Computed values

NiWTa [Ima2] by r2SCAN → mean distance from Ta to its 15 nearest neighbours 2.933 Å